Task: estimate the ωB97X-D3(BJ) result for gaseous MgBr(OH)⁻ (doublet, anion of: bromo(hydroxo)magnesium).
Answer: zero-point energy 0.354 eV

Q: What does ωB97X-D3(BJ) give for the product adduct in the gas-phase ligand-exchange reaction of MoOCl3 with AlI3 to give MoOCl2I and AlClI2 (S = 1/2)?
A: The Mo-Cl distance (bond that the reaction breaks) is 4.34 Å, the Mo-Cl Mayer bond order (bond that the reaction breaks) is 0.00, the Al-I distance (bond that the reaction breaks) is 5.58 Å, the Al-I Mayer bond order (bond that the reaction breaks) is 0.00, the Mo-I distance (bond that the reaction forms) is 2.60 Å and the Mo-I Mayer bond order (bond that the reaction forms) is 1.17.

Q: What does r2SCAN with semicore states give for an O atom (bonded to 4 In at 2.05 to 2.35 Å) in amorphous In2O3 (defect-free, quenched sample 2) (remark: such values missed their lab check; a learned potential made the glass)?
A: The quadrupole coupling C_Q of ¹⁷O is -2.36 MHz.

Q: What does HSE give for Si on N's site in wurtzite AlN (P63mc) (charge 0, spin 1/2, about C1 symmetry, nucleus: Al with 3 N at 1.86 to 1.89 Å and 1 Si at 2.27 Å, 2.27 Å from the atom with the most spin) (remark: the isotropic part lacks core polarization)?
A: The isotropic ²⁷Al hyperfine coupling a is 107 MHz and the axial ²⁷Al hyperfine coupling b (A∥ = a + 2b) is 18.3 MHz.

Task: estimate the rev-vdW-DF2 result for Al(C2H5)Cl(ads) → Al(C2H5)(ads) + Cl(ads) on IrAl(110) with mixed Al/Ir termination.
Answer: Al-Cl distance in the transition state (breaking bond) 2.68 Å, magnitude of the transition state's imaginary frequency (rigid slab) 84 cm-1, net Bader charge on the adsorbate in the transition state 0.58 e and zero-point correction to the forward barrier -0.01 eV

Q: What does PBEsol ΔSCF on HSE06 geometries give for a Si atom (bonded to 3 N at 1.76 to 1.82 Å and 1 Si at 2.38 Å; 1.6 Å from the defect's centre; 6.0 Å into the amorphous Si3N4 from the interface) at an N vacancy (charge -1; 4.6 Å into the amorphous Si3N4 from the interface) in a stack of SiO2/Si3N4 interface (remark: atoms' shifts narrowly missed their lab check; one small model of the interface; the frozen core made Si's shifts 12% too large in test molecules)?
A: The core-level Si 2p binding-energy shift (relative to the mean line inside the amorphous Si3N4 without the defect) is -1.04 eV, the initial-state part of the Si 2p shift (relative to the mean line inside the amorphous Si3N4 without the defect) is -0.62 eV and the final-state (screening) part of the Si 2p shift (relative to the mean line inside the amorphous Si3N4 without the defect) is -0.42 eV.

Q: What does r2SCAN+rVV10 give for the removal of one surface atom as GeF4(g) on Si0.5Ge0.5(100)-(2×1), with one H on each dimer atom, after adsorbing 4.9 HF per nm² (1.23 nm² supercell) (remark: not checked against measurements; a rebuilt layer, which a real surface needn't reach; an upper bound; one random arrangement of the alloy)?
A: The removal energy (at the easiest site found, with any ligands taken from the surface) is 5.04 eV.

Task: estimate the RPBE//r2SCAN+rVV10 result for the reaction 2 P (top layer) → P2(g) + a dimer vacancy (desorption of a group V dimer) at the two atoms of one dimer (bare P and bare P) on 2×1 reconstruction of the clean Ge(001) surface (2.56 nm² supercell) (remark: not checked against measurements; no saddle was found).
Answer: activation barrier 2.71 eV

Task: estimate the ωB97M-V/SMD//B3LYP-D4 result for the wet-etch step in which aqueous OH⁻ breaks the Si-Ge bond of the SiGe cluster model SiH3-GeH3 (3 additional explicit H₂O, etchant at 1 mol L⁻¹, associative reaction path) (remark: this method missed its lab check).
Answer: electronic energy of the reactant complex relative to the separated reactants -18.5 kJ/mol, electronic energy of the first transition state relative to the separated reactants (Si-O forms) -12.8 kJ/mol, electronic energy of the first intermediate relative to the separated reactants (adduct) -37.8 kJ/mol, electronic energy of the second intermediate relative to the separated reactants (with the bond broken and a new group on the center) -57.8 kJ/mol, electronic energy of the third transition state relative to the separated reactants (H transfer) -29.0 kJ/mol and electronic energy of the product complex relative to the separated reactants -112.0 kJ/mol

Task: estimate the rev-vdW-DF2 result for AlMe3 adsorbed on Ru(0001), with a quarter layer of O in hcp hollows (2×2) (coverage 0.99 per nm², reacted: split into AlC2H6 (on O and Ru) and CH3 (on Ru), 1 Al-C bond opened) (remark: not checked against measurements; counts from the monomer, though the vapour can be largely dimers; other products may be lower).
Answer: reactive adsorption energy from the gas (negative if exothermic) -2.00 eV

Task: estimate the PBE0-D3(BJ)//ωB97X-D3(BJ) result for gaseous Zr(OH)⁻ (triplet, anion of: hydroxozirconium) (remark: the singlet is spin-contaminated, so the true gap is probably about twice this).
Answer: electronic energy of the singlet relative to the triplet 0.23 eV

Q: What does r2SCAN+rVV10 give for HNMe2 adsorbed on hydroxylated hexagonal La2O3(0001), with 10.0 OH per nm² (coverage 0.83 × 10¹⁴ cm⁻², molecular state) (remark: not checked against measurements; one of several forms of this termination; the surface is metastable, as it has a lower form; a bond of the surface opens)?
A: The adsorption energy (negative if bound) is -0.85 eV.